[LDA] hexagonal IrPd3 [P-6m2], in the IrRh3 lattice: theoretical bandgap energy = 0.00 eV